Computed values

With r²SCAN+rVV10 with HSE06 band edges, we obtain for P63/mmc InSe(0001) contacted by Fm-3m Ag(100) (remark: this method failed a lab check: a barrier's change between two metals on one substrate) a barrier height ΦBn of -0.255 eV and a barrier height ΦBp of 1.38 eV.
Calculations on I4/mmm SnF4(001) on Pm-3m BaSnO3(100) with r²SCAN+rVV10 yield an interface separation energy of 0.519 J m-2, a minimum atom–atom distance between film and substrate of 2.26 Å and an interfacial dipole shift of 1.18 eV.